Computed values

| Formula | Symmetry | System | Method | Remark | Result |
|---|---|---|---|---|---|
| HfSiO<sub>4</sub> (hafnium(IV) silicate) | I4<sub>1</sub>/amd | Si<sub>Hf</sub>–Ti<sub>Hf</sub> complex, charge -1, spin 1/2, about Cs symmetry, nucleus: Hf with 8 O at 2.13 to 2.33 Å, 3.47 Å from the atom with the most spin | HSE06 hybrid DFT | hardly checked against measurements for such a metal; the isotropic part lacks core polarization | ¹⁷⁷Hf A-tensor eigenvalue of smallest magnitude 11.3 MHz; ¹⁷⁷Hf HFC principal value A<sub>ii</sub> (second largest in magnitude) 11.6 MHz; largest-magnitude principal value of the ¹⁷⁷Hf hyperfine tensor 12.9 MHz |
| wurtzite GaN | P63mc | Zn on Ga's site next to Zn on Ga's site, charge -1, spin 1/2, about Cs symmetry, nucleus: Ga with 4 N at 1.92 to 1.95 Å, 1.92 Å from the atom with the most spin | DD-PBE0 on HSE06 geometries | the isotropic part lacks core polarization | A<sub>iso</sub>(⁶⁹Ga) -78.8 MHz; axial hyperfine coupling constant b of ⁶⁹Ga (with A∥ = a + 2b) -1.57 MHz |
| sphalerite (zinc(II) sulfide) | - | Sb<sub>Zn</sub> | DD-RSH-CAM | - | emission bandwidth at 300 K for hole capture by a center of charge 0 0.45 eV |
| AlN (aluminium nitride) | - | Ga<sub>Al</sub>–Va<sub>N</sub> complex, spin state with total moment 0 μB for defect charge -1 and 1 μB for defect charge -2, metastable form of the defect at charge -1 | DD-r²SCAN | - | double acceptor level (-2/-1) above E<sub>v</sub> 5.63 eV; double acceptor level (-2/-1) below E<sub>c</sub> 1.02 eV |
| ionization equilibrium [B(C<sub>2</sub>H<sub>4</sub>NO<sub>2</sub>)(OH)<sub>2</sub>] + H<sub>2</sub>O ⇌ H⁺ + [B(C<sub>2</sub>H<sub>4</sub>NO<sub>2</sub>)(OH)<sub>3</sub>]⁻ in water | - | ligand, in any protonation state: glycinate | r²SCAN-D4/SMD//B3LYP-D4 with no outer waters and a literature proton hydration energy | the same calculation in ωB97M-V/SMD missed its lab check; the method's mean absolute error on like measurements is 4.0 log units | pK_a at 25 °C 11.4 |
| Zr-O bond breaking by H<sub>2</sub>O<sub>2</sub>(aq), without O-O scission, in ZrO<sub>2</sub> modeled as a Zr(OH)<sub>3</sub>-OZr(OH)<sub>3</sub> cluster | - | with 3 extra explicit water molecules and 1 M etchant, route where the new group first attaches to the metal | ωB97M-V/SMD//B3LYP-D4 | this method missed its lab check; the change with temperature is unreliable; the metal has fewer neighbors than in many solids, so may react far more easily than its film; the metal may hold too few waters; ωB97M-V's barriers on metals are below measured ones; forms with a further bridge, which can be much lower, were left out | lg(k/s⁻¹) per bond from Eyring theory at 80 °C and c(etchant) = 1 mol/L 4.9 |
| oxygen outdiffusion at the iridium (100) surface | - | absorbed O (up to 2.15 Å deep) to adsorbed, each in its lowest-energy site, 1.7 atoms/nm² | RPBE + harmonic transition-state theory on rescaled rev-vdW-DF2 geometries and vibrations | the same calculation in rev-vdW-DF2 missed its lab check; the real surface reconstructs, unlike this one | log₁₀(k/s⁻¹) at 200 °C 12.6; log₁₀(k/s⁻¹) at 300 °C 12.7; log₁₀(k/s⁻¹) at 400 °C 12.8 |
| CoCl<sub>2</sub>(TMEDA)/SiH<sub>4</sub> thermal ALD process for CoSi<sub>2</sub> on CoSi<sub>2</sub>(110) with mixed Co/Si termination | - | doses: 10 Pa for 2 s then 100 Pa for 10 s, with 5 s purges, tmeda: tetramethylethylenediamine | a mean-field microkinetic model on RPBE//rev-vdW-DF2 (worse than guessing on published processes) | this model missed its lab check; growth from the precursor alone may be false; the model has no sink for the precursor's carbon, so any that stays limits growth; some by-products' volatility is assumed; saturation is unsure, as dense layers rebuild the surface; no growth of CoSi2; that may be false, as this functional puts deposition too far uphill | net Co growth per cycle at 200 °C 0.00 atoms/nm²; net Si growth per cycle at 200 °C 0.0053 atoms/nm²; net Co growth per cycle at 300 °C 0.00 atoms/nm²; net Si growth per cycle at 300 °C 0.0077 atoms/nm²; net Co growth per cycle at 400 °C 0.00 atoms/nm²; net Si growth per cycle at 400 °C 0.0097 atoms/nm² |
| β-Si3N4(0001) with 6.0 NH2 and 6.0 NH per nm² | - | etch step (*N)2(*NH)TiF + HF(g) + H2O(g) → (*N)2TiF2···*NH2 + H2O(g) (HF adding across the Ti-N back bond (to *NH), with H2O as the proton's relay; Ti in place of the reacting Si atom), 1.50 nm² cell | HSE06-D3(BJ)//r²SCAN+rVV10 | r2SCAN+rVV10 missed its lab check on barriers; a lower path may exist | activation energy from the adsorbed state 1.07 eV |
| monoclinic zirconium oxide | - | Ca<sub>Zr</sub>–Ta<sub>Zr</sub> complex, charge 0, spin 1/2, about C1 symmetry, nucleus: Zr with 7 O at 2.07 to 2.22 Å, 2.22 Å from the atom with the most spin | DD-PBE0 on HSE06 geometries | this charge is never the stable one; the isotropic part is numerically unsure by about 3 MHz; the isotropic part lacks core polarization | isotropic ⁹¹Zr HFCC 9.52 MHz |
| tetragonal (P42/nmc) Hf0.5Zr0.5O2 with Y on 6.25% of the cation sites and H on 3.12% of the anion sites | - | stress-free, one quasi-random Hf15Zr15Y2O62H2 cell | r2SCAN meta-GGA | not checked against measurements; the tetragonal cell is distorted, and is tetragonal only on average | mean optical dielectric constant 4.86 |
| the gas-phase protolysis HfCl4 + (CH3)3CNH2 → Hf((CH3)3CNH)Cl3 + HCl | - | - | r²SCAN-D4//ωB97X-D3(BJ) | the same calculation in ωB97M-V missed its lab check on activation energies; the saddle lies below the separated products | 298 K activation enthalpy for the singlet channel measured from the separated-reactant asymptote 51.6 kJ/mol |
| monoclinic hafnium dioxide | - | Nb<sub>Hf</sub>–F<sub>i</sub> complex, charge -1, spin 1/2, about C1 symmetry, nucleus: O with 3 Hf at 2.16 to 2.28 Å and 1 Nb at 2.18 Å, 2.18 Å from the atom with the most spin | DD-PBE0 on HSE06 geometries | - | a<sub>iso</sub>(¹⁷O) 0.67 MHz; anisotropic ¹⁷O hyperfine coupling constant b (A∥ = a + 2b) -4.17 MHz; ¹⁷O nuclear quadrupole coupling e²Qq/h -0.97 MHz; Voronoi atomic spin population ρ 0.036 electrons |
| product complex of the gas-phase ligand exchange Sn(N(CH3)2)4 + Al(CH3)3 → Sn(N(CH3)2)3(CH3) + Al(N(CH3)2)(CH3)2 | - | total electron spin 0 | PBE0-D3(BJ)//ωB97X-D3(BJ) | not checked against measurements | enthalpy relative to the separated reactants at 298 K -204.9 kJ/mol |
| W-site Ca in free-standing 2H-WSe<sub>2</sub> single layer | - | - | r²SCAN+rVV10 | not checked against measurements | formation energy in the neutral charge state with chemical potentials from fcc Ca and bcc W 1.48 eV |
| gaseous Ni(allyl)(hfac)⁺ | - | doublet, rearranged, cation of: (allyl)(hexafluoroacetylacetonato)nickel | ωB97X-D3(BJ) | - | Hirshfeld charge on Ni 0.30 e; Hirshfeld ρ<sub>s</sub>(Ni) 0.97 |
| amorphous In-Zn-O with In:Zn = 2:1 | - | O atom (bonded to 4 In; 2.98 Å from the defect) at interstitial H (charge -1; as H on metal; nearest metals In at 1.9 Å, In at 2.0 Å, Zn at 2.9 Å, In at 3.1 Å and In at 3.1 Å) | HSE06 on r²SCAN geometries | such values missed their lab check; a learned potential made the glass; usually not the lowest form at this charge; the sign means little, as η is near 1 | NQCC C_Q for ¹⁷O 1.88 MHz |
| Ag interstitial in a-SiBCN with 8% H | - | charge state +1, averaged over cells | HSE06 on r²SCAN geometries | not checked against measurements; the glass is a bond-switching model; the guest binds to a flaw of the glass in some cells; the glass settles at the lowest site, which raises the barrier | activation barrier for moving 10 Å from the ground-state site 1.46 eV |
| Rh(100) slab with a NO adsorbate layer | - | 1.16 nm² surface supercell | RPBE//rev-vdW-DF2 | a forced packing, past saturation | mean energy of adsorption per adsorbed species at 14.6 nm⁻² (more negative = stronger binding, zero = unbound) -1.26 eV |
| C | Fd-3m | interstitial Ar, neutral, 1e20 defects/cm³ | HSE06 (partly with r²SCAN force constants) + T-matrix and Boltzmann transport | the same calculation in r2SCAN missed its lab check; from a small supercell, whose images affect the defect strongly | mean inverse phonon lifetime at 4 THz from defect-induced force-constant changes alone 0.098 ns⁻¹; mean inverse phonon lifetime at 6 THz from defect-induced force-constant changes alone 0.55 ns⁻¹; mean inverse phonon lifetime at 8 THz from defect-induced force-constant changes alone 2.7 ns⁻¹; mean inverse phonon lifetime at 12 THz from defect-induced force-constant changes alone 22 ns⁻¹; mean inverse phonon lifetime at 16 THz from defect-induced force-constant changes alone 89 ns⁻¹; mean inverse phonon lifetime at 24 THz from defect-induced force-constant changes alone 130 ns⁻¹ |
| ZrSiO<sub>4</sub> (zirconium(IV) silicate) | I4<sub>1</sub>/amd | Va<sub>Zr</sub>, net spin moment: 1 μB for charge -3, 0 μB for charge -4 | HSE06 hybrid DFT | one charge is never the lowest (negative U); the carrier changes its orbital on the way; such barriers missed their lab check, and real ones can be far lower | classical barrier to electron trapping by the defect in charge state -3, from configuration-coordinate curves 1.70 eV; ΔE<sub>b</sub> for e⁻ capture (Marcus), initial charge state -3 2.25 eV; hole capture barrier from Marcus theory (initial charge state -4) 0.07 eV |
| hydroxyl-terminated beta-Ga<sub>2</sub>O<sub>3</sub> (010) surface carrying 5.8 OH/nm² at terminal sites and 5.8 OH/nm² at bridging sites | - | surface O atom (bonded to H and Ga, and to Hf of the adsorbate; 0.1 Å below the adsorbate-free surface's top heavy atom; one of 2 alike) beside reacted Hf(NMe2)4 (turned into C8H26HfN4 (with H2 from the slab, on O)), surface coverage 0.73 nm⁻² | r²SCAN on r²SCAN+rVV10 geometries | other products may be lower | ground-state Bader charge of O -1.31 e; O Bader charge (core-hole state, incl. hole charge) -0.90 e |
| bare W(110) | - | surface W atom (bonded to 10 W, and to Cl of the adsorbate; level with the adsorbate-free surface's top heavy atom; one of 6 alike) beside reacted InCl3 (split into In (on W) and 3 × Cl (on W)), coverage 0.88 per nm² | r²SCAN ΔSCF on r²SCAN+rVV10 geometries | its lab check passed, but had no case like this; other products may be lower | BE(W 4f7/2) relative to the Fermi edge with single-line experimental calibration 31.21 eV; E<sub>B</sub>(W 4f7/2) − E<sub>B</sub>(substrate W 4f7/2) -0.19 eV; initial-state part of BE(W 4f7/2) − BE(substrate W 4f7/2) 0.01 eV; ΔBE_final(W 4f7/2) vs. substrate peak -0.20 eV |
| interstitial H in amorphous In-W-Zn oxide (In:W:Zn = 3:1:2) | - | 155-atom sample no. 2, Fermi level at the conduction band minimum, against ½H2 | r2SCAN meta-GGA | a learned potential made the glass; the activation energy is too high, to judge by measurements on In-Ga-Zn oxides | E<sub>form</sub>,min + E<sub>mig</sub> (long-range), charge +1 0.43 eV |